Calculated properties

GdO2(0 0 1) (C2/m), outermost layer O, subsurface Gd / r2SCAN meta-GGA / mean in-plane tensile surface stress 3.5 N/m
CuBSe2 (Pna2_1), point defect Cu_i, in the growth that favours it most / r²SCAN with HSE06 band edges (remark: further charges may be stable) / ΔH_f (E_F = E_VBM + E_g/2) 2.56 eV
Al11O15N (P1), point defect Si_Al, site 1a at 0.52 0.24 0.86, in the growth that favours it most / r²SCAN with HSE06 band edges / ΔH_f (E_F = E_VBM + E_g/2) 0.26 eV
spinel CuIr2S4(1 0 0), outermost layer half a plane of Cu, subsurface 2 S / r2SCAN meta-GGA / mean E_surf 0.91 J/m^2 / half the trace of the mean surface stress tensor (tensile positive) -0.7 N/m